Simulation summary

amorphous SiO2 film surface with an areal OH density of 4.1/nm², HfCl4 adsorbed on a full inhibitor layer of (dimethylamino)trimethylsilane (bound by SiMe3(NMe2) + H* → SiC3H9* + C2H7N; 2.8 per nm²), less one molecule per cell,, A = 1.45 nm² per cell
functional: HSE06-D3(BJ)//r2SCAN+rVV10
remark: not checked against measurements; one patch of a glass that a learned potential made; the slab has a lower form
adsorption energy for molecular (undissociated) adsorption, negative if favorable: -0.96 eV